Calculated properties

amorphous form of In2O3, O atom (of a hydroxyl; neighbours In at 2.19 Å (which has 6 O), In at 2.32 Å (6 O), In at 2.43 Å (7 O); H at 0.976 Å; 0.98 Å from the defect) at interstitial H (charge +1; as a hydroxyl; nearest metals In at 2.4 Å, In at 2.7 Å, In at 2.7 Å, In at 2.8 Å and In at 2.8 Å) by r2SCAN with half a core hole (remark: such values missed their lab check; a learned potential made the glass) → O K-edge onset energy relative to that of the same atom in the defect-free cell 2.27 eV, O K-edge absorption centroid shift relative to the same atom without the defect 1.68 eV